DFT results

[harmonic transition-state theory on optB88-vdW//rev-vdW-DF2] reaction HI* → H* + I* on Si-terminated HfSi(210) (axes b < c < a) (remark: the same calculation in rev-vdW-DF2 missed its lab check on barriers; the saddle is mainly another motion than the bond's breaking): log10 of the forward rate constant in s⁻¹ (200 °C) = 12.1, log10 of the forward rate constant in s⁻¹ (300 °C) = 12.3, log10 of the forward rate constant in s⁻¹ (400 °C) = 12.4, log10 of the backward rate constant in s⁻¹ (300 °C, per site at unit coverages) = 0.9, log10 of the reaction probability per collision from the gas (300 °C) = 0.0
[harmonic transition-state theory on optB88-vdW//rev-vdW-DF2] reaction Al(EtCp)Cl2* → AlCl2* + (EtCp)* on Al-terminated RuAl(100) (remark: the same calculation in rev-vdW-DF2 missed its lab check on barriers): log10 of the forward rate constant in s⁻¹ (200 °C) = 2.4, log10 of the forward rate constant in s⁻¹ (300 °C) = 4.4, log10 of the forward rate constant in s⁻¹ (400 °C) = 5.8, log10 of the backward rate constant in s⁻¹ (300 °C, per site at unit coverages) = 6.6, log10 of the reaction probability per collision from the gas (300 °C) = 0.0
[harmonic transition-state theory on RPBE//rev-vdW-DF2] AlH3(a) → AlH2(a) + H(a) on RhAl(110)-Al/Rh: log10 of the forward rate constant in s⁻¹ (200 °C) = 12.8, log10 of the forward rate constant in s⁻¹ (300 °C) = 12.9, log10 of the forward rate constant in s⁻¹ (400 °C) = 12.9, log10 of the backward rate constant in s⁻¹ (300 °C, per site at unit coverages) = 12.3, log10 of the reaction probability per collision from the gas (300 °C) = 0.0
[harmonic transition-state theory on rev-vdW-DF2] reaction Cu(P(CH3)3)(Cp)* + O* → Cu(cyclo[CCHCHCHCH])(P(CH3)3)* + OH* on Cu(111) (remark: this method missed its lab check on barriers; a lower minimum lies just before the saddle): log10 of the forward rate constant in s⁻¹ (200 °C, per site at unit coverages) = 11.4, log10 of the forward rate constant in s⁻¹ (300 °C, per site at unit coverages) = 11.7, log10 of the forward rate constant in s⁻¹ (400 °C, per site at unit coverages) = 11.9
[harmonic transition-state theory on r2SCAN+rVV10//rev-vdW-DF2] CH3N(CH)CH* → CH3NCH* + CH* on Ni(111) (remark: the same calculation in rev-vdW-DF2 missed its lab check on barriers): log10 of the forward rate constant in s⁻¹ (200 °C) = 5.4, log10 of the forward rate constant in s⁻¹ (300 °C) = 6.6, log10 of the forward rate constant in s⁻¹ (400 °C) = 7.5, log10 of the backward rate constant in s⁻¹ (300 °C, per site at unit coverages) = 2.0
[harmonic transition-state theory on optB88-vdW//rev-vdW-DF2] splitting of Ti(CH3)Cl* into TiCl* and CH3* on the Al3Ti(110) surface with aluminum as the outermost layer (remark: the same calculation in rev-vdW-DF2 missed its lab check on barriers): log10 of the forward rate constant in s⁻¹ (200 °C) = 4.6, log10 of the forward rate constant in s⁻¹ (300 °C) = 6.2, log10 of the forward rate constant in s⁻¹ (400 °C) = 7.3, log10 of the backward rate constant in s⁻¹ (300 °C, per site at unit coverages) = 9.3
[harmonic transition-state theory on r2SCAN+rVV10//rev-vdW-DF2] scission of CH3O* into HCHO* and H* on the (011) face of PtSi terminated by Si (axes b < a < c) (remark: the same calculation in rev-vdW-DF2 missed its lab check on barriers): log10 of the forward rate constant in s⁻¹ (200 °C) = -1.5, log10 of the forward rate constant in s⁻¹ (300 °C) = 0.9, log10 of the forward rate constant in s⁻¹ (400 °C) = 2.6, log10 of the backward rate constant in s⁻¹ (300 °C, per site at unit coverages) = 1.5
[harmonic transition-state theory on r2SCAN+rVV10//rev-vdW-DF2] Ti(NH2)I4* → Ti(HI)(NH)I3* on N/Ti-terminated TiN(100) (remark: the same calculation in rev-vdW-DF2 missed its lab check on barriers; further bonds break past the saddle): log10 of the forward rate constant in s⁻¹ (200 °C) = 0.9, log10 of the forward rate constant in s⁻¹ (300 °C) = 3.0, log10 of the forward rate constant in s⁻¹ (400 °C) = 4.5, log10 of the backward rate constant in s⁻¹ (300 °C) = 10.5
[harmonic transition-state theory on rev-vdW-DF2] reaction SiF* + H* → HF* + Si* on Si-terminated CoSi2(111) (remark: this method missed its lab check on barriers): log10 of the forward rate constant in s⁻¹ (200 °C, per site at unit coverages) = -8.5, log10 of the forward rate constant in s⁻¹ (300 °C, per site at unit coverages) = -4.6, log10 of the forward rate constant in s⁻¹ (400 °C, per site at unit coverages) = -1.8, log10 of the backward rate constant in s⁻¹ (300 °C, per site at unit coverages) = 7.6
[harmonic transition-state theory on optB88-vdW//rev-vdW-DF2] H loss from cyclo[C(CH2CH3)(SiH2)CHCHCHCH]* to the surface, giving cyclo[C(CH2CH3)(SiH)CHCHCHCH]* + H*, on Ni/Si-terminated NiSi(111) (remark: the same calculation in rev-vdW-DF2 missed its lab check on barriers; the surface itself rearranges; a lower path, on which other bonds change too, may exist; the barrier may be too low, as DFT didn't follow the whole path): log10 of the forward rate constant in s⁻¹ (200 °C) = 9.3, log10 of the forward rate constant in s⁻¹ (300 °C) = 10.0, log10 of the forward rate constant in s⁻¹ (400 °C) = 10.4, log10 of the backward rate constant in s⁻¹ (300 °C, per site at unit coverages) = 3.1
[harmonic transition-state theory on RPBE//rev-vdW-DF2] *CH3C(C)C(CH3)O → *CH3C(C)C(CH2)O + *H over Ru(0001): log10 of the forward rate constant in s⁻¹ (200 °C) = 4.3, log10 of the forward rate constant in s⁻¹ (300 °C) = 5.7, log10 of the forward rate constant in s⁻¹ (400 °C) = 6.7, log10 of the backward rate constant in s⁻¹ (300 °C, per site at unit coverages) = 6.7
[harmonic transition-state theory on r2SCAN+rVV10//rev-vdW-DF2] *NHN → *NH + *N over Rh(211) (remark: the same calculation in rev-vdW-DF2 missed its lab check on barriers; the slab's lower magnetic state isn't used): log10 of the forward rate constant in s⁻¹ (200 °C) = 8.0, log10 of the forward rate constant in s⁻¹ (300 °C) = 8.9, log10 of the forward rate constant in s⁻¹ (400 °C) = 9.5, log10 of the backward rate constant in s⁻¹ (300 °C, per site at unit coverages) = 0.0
[harmonic transition-state theory on RPBE//rev-vdW-DF2] CH2CHCCH2* + O* -> CH2CCHCH* + OH* on Ir (111): log10 of the forward rate constant in s⁻¹ (200 °C, per site at unit coverages) = -0.9, log10 of the forward rate constant in s⁻¹ (300 °C, per site at unit coverages) = 1.6, log10 of the forward rate constant in s⁻¹ (400 °C, per site at unit coverages) = 3.4, log10 of the backward rate constant in s⁻¹ (300 °C, per site at unit coverages) = 4.0
[harmonic transition-state theory on rev-vdW-DF2] SiH2Br(ads) → SiH2(ads) + Br(ads) on hexagonal MoSi2(10-11) (Si termination) (remark: this method missed its lab check on barriers): log10 of the forward rate constant in s⁻¹ (200 °C) = 12.0, log10 of the forward rate constant in s⁻¹ (300 °C) = 12.1, log10 of the forward rate constant in s⁻¹ (400 °C) = 12.1
[harmonic transition-state theory on optB88-vdW//rev-vdW-DF2] C2H6_ad → C2H5_ad + H_ad on TiSi2(021) (C49 phase, Si termination, axes b > c > a) (remark: the same calculation in rev-vdW-DF2 missed its lab check on barriers): log10 of the forward rate constant in s⁻¹ (200 °C) = -4.0, log10 of the forward rate constant in s⁻¹ (300 °C) = -1.4, log10 of the forward rate constant in s⁻¹ (400 °C) = 0.5, log10 of the backward rate constant in s⁻¹ (300 °C, per site at unit coverages) = -3.8, log10 of the reaction probability per collision from the gas (300 °C) = -13.0
[harmonic transition-state theory on RPBE//rev-vdW-DF2] SiH2Br_ads → SiHBr_ads + H_ads on silicon-terminated NbSi2(10-12) (remark: further bonds break past the saddle): log10 of the forward rate constant in s⁻¹ (200 °C) = 13.0, log10 of the forward rate constant in s⁻¹ (300 °C) = 13.1, log10 of the forward rate constant in s⁻¹ (400 °C) = 13.1, log10 of the backward rate constant in s⁻¹ (300 °C, per site at unit coverages) = 9.8
[harmonic transition-state theory on optB88-vdW//rev-vdW-DF2] *CH3I → *CH3 + *I over Mo(110) (remark: the same calculation in rev-vdW-DF2 missed its lab check on barriers): log10 of the forward rate constant in s⁻¹ (200 °C) = 10.6, log10 of the forward rate constant in s⁻¹ (300 °C) = 11.0, log10 of the forward rate constant in s⁻¹ (400 °C) = 11.3, log10 of the backward rate constant in s⁻¹ (300 °C, per site at unit coverages) = -7.3, log10 of the reaction probability per collision from the gas (300 °C) = 0.0
[harmonic transition-state theory on optB88-vdW//rev-vdW-DF2] reaction Ru(tmm)(CO)2* → Ru(tmm)(CO)* + CO* on Ru/Si-terminated CsCl-type RuSi(110), tmm: trimethylenemethane (remark: the same calculation in rev-vdW-DF2 missed its lab check on barriers): log10 of the forward rate constant in s⁻¹ (200 °C) = 9.3, log10 of the forward rate constant in s⁻¹ (300 °C) = 10.0, log10 of the forward rate constant in s⁻¹ (400 °C) = 10.4, log10 of the backward rate constant in s⁻¹ (300 °C, per site at unit coverages) = 7.1
[harmonic transition-state theory on optB88-vdW//rev-vdW-DF2] *Al(C2H5)3 + *ScCl3 → *Al(C2H5)3Cl + *ScCl2 on the mixed Al/Sc-terminated Al3Sc(111) surface (remark: the same calculation in rev-vdW-DF2 missed its lab check on barriers; the saddle is only one stage's, and another may be higher; DFT didn't follow the whole path): log10 of the forward rate constant in s⁻¹ (200 °C, per site at unit coverages) = -3.0, log10 of the forward rate constant in s⁻¹ (300 °C, per site at unit coverages) = -0.4, log10 of the forward rate constant in s⁻¹ (400 °C, per site at unit coverages) = 1.4, log10 of the backward rate constant in s⁻¹ (300 °C, per site at unit coverages) = 8.6
[harmonic transition-state theory on optB88-vdW//rev-vdW-DF2] scission of SiClF3* into SiF3* and Cl* on the (011) face of IrSi terminated by Si (axes b < a < c) (remark: the same calculation in rev-vdW-DF2 missed its lab check on barriers): log10 of the forward rate constant in s⁻¹ (200 °C) = 5.3, log10 of the forward rate constant in s⁻¹ (300 °C) = 6.4, log10 of the forward rate constant in s⁻¹ (400 °C) = 7.3, log10 of the backward rate constant in s⁻¹ (300 °C, per site at unit coverages) = -5.6, log10 of the reaction probability per collision from the gas (300 °C) = -6.1
[harmonic transition-state theory on optB88-vdW//rev-vdW-DF2] reaction of adsorbed Ta(CH3O)(NH) with adsorbed H to form adsorbed Ta(NH) and CH3OH on the N-terminated (10-11) surface of ε-TaN (remark: the same calculation in rev-vdW-DF2 missed its lab check on barriers; only an estimate, as no saddle converged): log10 of the forward rate constant in s⁻¹ (200 °C, per site at unit coverages) = -14.3, log10 of the forward rate constant in s⁻¹ (300 °C, per site at unit coverages) = -9.4, log10 of the forward rate constant in s⁻¹ (400 °C, per site at unit coverages) = -5.9, log10 of the backward rate constant in s⁻¹ (300 °C, per site at unit coverages) = 9.4
[harmonic transition-state theory on r2SCAN+rVV10//rev-vdW-DF2] reaction AlFI2(a) → AlFI(a) + I(a) on Al-terminated γ-TiAl(110) (remark: the same calculation in rev-vdW-DF2 missed its lab check on barriers; the slab's lower magnetic state isn't used): log10 of the forward rate constant in s⁻¹ (200 °C) = 10.2, log10 of the forward rate constant in s⁻¹ (300 °C) = 10.6, log10 of the forward rate constant in s⁻¹ (400 °C) = 10.9, log10 of the backward rate constant in s⁻¹ (300 °C, per site at unit coverages) = 12.1, log10 of the reaction probability per collision from the gas (300 °C) = 0.0
[harmonic transition-state theory on r2SCAN+rVV10//rev-vdW-DF2] CH3CH2OH* + O* -> CH3CH2O* + OH* on W (110) (remark: the same calculation in rev-vdW-DF2 missed its lab check on barriers; a lower minimum lies just before the saddle): log10 of the forward rate constant in s⁻¹ (200 °C, per site at unit coverages) = 10.7, log10 of the forward rate constant in s⁻¹ (300 °C, per site at unit coverages) = 10.9, log10 of the forward rate constant in s⁻¹ (400 °C, per site at unit coverages) = 11.1
[harmonic transition-state theory on rev-vdW-DF2] SiClN(CH3)2_ads → SiN(CH3)2_ads + Cl_ads on silicon-terminated NiSi2(111) (remark: this method missed its lab check on barriers): log10 of the forward rate constant in s⁻¹ (200 °C) = 8.5, log10 of the forward rate constant in s⁻¹ (300 °C) = 9.5, log10 of the forward rate constant in s⁻¹ (400 °C) = 10.2, log10 of the backward rate constant in s⁻¹ (300 °C, per site at unit coverages) = 7.4
[harmonic transition-state theory on rev-vdW-DF2] AlClI2_ads → AlI2_ads + Cl_ads on aluminum-terminated Al3Ta(110) (remark: this method missed its lab check on barriers; no saddle was found on the path): log10 of the forward rate constant in s⁻¹ (200 °C) = 9.1, log10 of the forward rate constant in s⁻¹ (300 °C) = 10.0, log10 of the forward rate constant in s⁻¹ (400 °C) = 10.6, log10 of the backward rate constant in s⁻¹ (300 °C, per site at unit coverages) = 13.1, log10 of the reaction probability per collision from the gas (300 °C) = 0.0
[harmonic transition-state theory on optB88-vdW//rev-vdW-DF2] *CH2CHCH2 → *CH2CHCH + *H over Co(0001) (remark: the same calculation in rev-vdW-DF2 missed its lab check on barriers): log10 of the forward rate constant in s⁻¹ (200 °C) = 8.4, log10 of the forward rate constant in s⁻¹ (300 °C) = 9.2, log10 of the forward rate constant in s⁻¹ (400 °C) = 9.8, log10 of the backward rate constant in s⁻¹ (300 °C, per site at unit coverages) = 8.9
[harmonic transition-state theory on rev-vdW-DF2] reaction Ni(dmap)2* → Ni(CH3N(CH3)CH2C(CH3)O)(dmap)* + H* on Ni-terminated δ-Ni2Si(100) (axes b < a < c), dmap: 1-dimethylamino-2-propoxide (remark: this method missed its lab check on barriers; the barrier may be too low, as DFT didn't follow the whole path): log10 of the forward rate constant in s⁻¹ (200 °C) = 2.6, log10 of the forward rate constant in s⁻¹ (300 °C) = 4.5, log10 of the forward rate constant in s⁻¹ (400 °C) = 5.8, log10 of the backward rate constant in s⁻¹ (300 °C, per site at unit coverages) = -2.7, log10 of the reaction probability per collision from the gas (300 °C) = 0.0
[harmonic transition-state theory on optB88-vdW//rev-vdW-DF2] the reaction AlCl* + H* → Al* + HCl* on Al/Ni-terminated NiAl(110) (remark: the same calculation in rev-vdW-DF2 missed its lab check on barriers): log10 of the forward rate constant in s⁻¹ (200 °C, per site at unit coverages) = -10.3, log10 of the forward rate constant in s⁻¹ (300 °C, per site at unit coverages) = -6.2, log10 of the forward rate constant in s⁻¹ (400 °C, per site at unit coverages) = -3.3, log10 of the backward rate constant in s⁻¹ (300 °C, per site at unit coverages) = 11.6
[harmonic transition-state theory on RPBE//rev-vdW-DF2] the reaction Al(iPr-amd)Cl2* → AlCl2* + iPr-amd* on Al/Co-terminated CoAl(110), iPr-amd: N,N'-diisopropylacetamidinate (remark: the program warned about an electronic state; the reactant is unbound in this method, so this means little): log10 of the forward rate constant in s⁻¹ (200 °C) = 12.6, log10 of the forward rate constant in s⁻¹ (300 °C) = 12.6, log10 of the forward rate constant in s⁻¹ (400 °C) = 12.6
[harmonic transition-state theory on r2SCAN+rVV10//rev-vdW-DF2] dissociation of adsorbed Mo(NH2)Cl4 into adsorbed Mo(NH2)Cl3 and Cl on Mo/N-terminated β-Mo2N(001) (remark: the same calculation in rev-vdW-DF2 missed its lab check on barriers; may include the slab's own magnetism): log10 of the forward rate constant in s⁻¹ (200 °C) = 10.1, log10 of the forward rate constant in s⁻¹ (300 °C) = 10.6, log10 of the forward rate constant in s⁻¹ (400 °C) = 10.9, log10 of the backward rate constant in s⁻¹ (300 °C, per site at unit coverages) = 3.5
[harmonic transition-state theory on optB88-vdW//rev-vdW-DF2] the reaction Si3H8* → SiH3SiH2* + SiH3* on Si-terminated Mo3Si(110) (remark: the same calculation in rev-vdW-DF2 missed its lab check on barriers; an earlier saddle may be higher; it probably has a faster way to split): log10 of the forward rate constant in s⁻¹ (200 °C) = 8.1, log10 of the forward rate constant in s⁻¹ (300 °C) = 9.0, log10 of the forward rate constant in s⁻¹ (400 °C) = 9.6, log10 of the reaction probability per collision from the gas (300 °C) = 0.0